Calculated properties

DFT-r2SCAN run on hexagonal Ti3GeN2 (No. 194) finished: net magnetic moment μ = 0.00 μB per atom
DFT-r2SCAN run on Ga3Se2S2 (C2/m) finished: net magnetic moment μ = 0.00 μB per atom
DFT-PBEsol run on orthorhombic CaMg4Ir (No. 51) finished: net magnetic moment μ = 0.00 μB per atom
DFT-r2SCAN run on HoTiSi (P4/nmm) (remark: 4f moments left out) finished: net magnetic moment μ = 0.16 μB per atom
DFT-r2SCAN run on SrCu2Ga (Fm-3m) finished: net magnetic moment μ = 0.00 μB per atom
DFT-HSE06 run on wurtzite lithium chloride finished: net magnetic moment μ = 0.00 μB per atom
DFT-r2SCAN run on cubic LiSc2Os (No. 225) finished: net magnetic moment μ = 0.00 μB per atom
DFT-r2SCAN run on rhombohedral ordered ZnTe0.25S0.75 (No. 160) finished: net magnetic moment μ = 0.00 μB per atom
DFT-r2SCAN run on cubic ordered Mg0.75Zn0.25Te (No. 215) finished: net magnetic moment μ = 0.00 μB per atom
DFT-r2SCAN run on tetragonal NdTeF (No. 129) (remark: 4f moments left out) finished: net magnetic moment μ = 0.00 μB per atom
DFT-r2SCAN run on cubic Tm4Ir7Ge6 (No. 229) (remark: 4f moments left out) finished: net magnetic moment μ = 0.00 μB per atom
r2SCAN+rVV10 run on orthorhombic ZrMnSi (No. 62) finished: net magnetic moment μ = 0.00 μB per atom